Within r²SCAN+rVV10, AuSe (space group P63/mmc, No. 194) (remark: doubtful: it includes the strain energy of another functional's geometry) is found to have an energy relative to the C2/m (form 1) structure of 257.6 meV/atom.
alpha-BiI (space group C2/m, No. 12) (started as C2/m (form 2)) was studied in vdW-DF-cx (remark: doubtful: it includes the strain energy of another functional's geometry), where its energy relative to the C2/m (form 1) structure equals -0.220 meV/atom.